DFT results

[LDA] CaCo2P2(100) surface (space group I4/mmm, No. 139), film thickness 5.7 Å: average DOS within approximately ±0.2 eV of the Fermi level = 0.511 states/eV per atom, max. atomic spin moment m_s = 0.000 μ_B
[r2SCAN] AgAuIn2O4(11-20) surface (space group P-6m2, No. 187), film thickness 6.6 Å: ionization potential = 4.68 eV
[PBEsol] Ca2SnHfO6 (space group P4mm, No. 99): volume = 13.5 Å^3/atom
[HSE06] YScN2, (100) film, slab thickness ca. 8 Å, Miller indices {110} in the underlying cubic lattice, La substitution at the outermost Y positions: theoretical band gap = 0.43 eV
[r2SCAN] CuPt-ordered InP0.5As0.5, neutral In antisite on the P site, 28-site supercell: average nearest-neighbor outward relaxation at the defect site = 0.170 angstrom, maximum host-atom displacement Δr_max = 0.212 angstrom
[LDA] MgZnSi2N4 (space group Pc, No. 7), neutral Si vacancy (site 1 of 2), 32-atom supercell, referenced to the pure elements (remark: doubtful: it includes the strain energy of another functional's geometry): formation energy = 12.33 eV
[r2SCAN+rVV10] B1 lead monotelluride: theoretical band gap = 1.09 eV; vs expt.: band gap = 0.29 eV (bulk)
[WC] Li2TaNbO6 (space group R3, No. 146), Zr-on-Ta substitution, 1 out of 4 (remark: doubtful: it includes the strain energy of another functional's geometry): ΔE_sub = 1.61 eV